{"formula": "silver iron fluoride (Ag4FeF8)", "sg": "C2/m", "xc": "r²SCAN+U", "remark": "has imaginary modes; may be too low, without LO-TO splitting", "largest phonon frequency in the Brillouin zone [cm⁻¹]": 486}
{"formula": "zinc indium chromium selenide (ZnInCrSe4)", "sg": "Imma", "xc": "r²SCAN", "largest phonon frequency in the Brillouin zone [cm⁻¹]": 273, "frequency of the uppermost LO branch as q → 0 [cm⁻¹]": 273, "average phonon frequency ⟨ω⟩ [cm⁻¹]": 154, "first-moment Debye temperature [K]": 294, "widest gap in the phonon density of states [cm⁻¹]": 0, "zero-point energy (ZPE) [meV per atom]": 28.5}